DFT results

compound; symmetry; functional; lightness (L*); CIELAB a*; b* value; C* (CIELAB color)
CuAu₃Zn₈; #69; r2SCAN meta-GGA; 91; -2; 10; 10
CaIrGaAl; Cmc21; r2SCAN meta-GGA; 78; 5; 10; 11
Ag₅ZnSn; #123; r2SCAN meta-GGA; 91; -4; 23; 24
YCu₂GaAl; #44; r2SCAN meta-GGA; 73; 11; 4; 12
Zr4Ni3As8; P-4m2; r2SCAN meta-GGA; 79; 2; 2; 3
La2ScAu3Ga4; P-4m2; r2SCAN meta-GGA; 78; 2; 2; 2
TiCuGa; #74; r2SCAN meta-GGA; 76; 1; 6; 6
Zr₂InGa₂; #127; r2SCAN meta-GGA; 75; 2; -3; 3